DFT results

| Formula | Functional | Shortest bond from adsorbate C to surface Ru [Å] | Shortest bond from adsorbate H to surface Ru [Å] | Longest C-C bond length within the adsorbate [Å] | C-H bond length within the adsorbate [Å] |
|---|---|---|---|---|---|
| adsorbed CH3C(CH)CH2 on Ru(10-15) | rev-vdW-DF2 | 2.06 | 1.99 | 1.51 | 1.15 |